Calculated properties

Ag7Cu3 (P4/mmm) was studied in LDA, where its N(E) within ~0.2 eV of E_F equals 0.292 states/eV per atom.